First-principles data

| crystal | space group | system | method | result | experiment |
|---|---|---|---|---|---|
| USb2O6 | C2/m, No. 12 | temp. 300 K | r²SCAN+rVV10 | frequency below which heat is carried in 100 nm grains (50%) 70 cm-1; frequency below which heat is carried in 100 nm grains (90%) 341 cm-1 | - |
| orthorhombic europium(III) fluoride | - | - | DFT-r2SCAN | highest phonon frequency 481 cm-1; highest longitudinal phonon frequency at gamma 481 cm-1; mean phonon frequency 247 cm-1; Debye temperature of the mean phonon frequency 474 K; widest phonon gap 0 cm-1; zero point energy 46.0 meV/atom | Debye temperature 283 K (from temperature dependence of Mössbauer spectral area, 10 to 295 K, 151Eu Mössbauer spectroscopy) |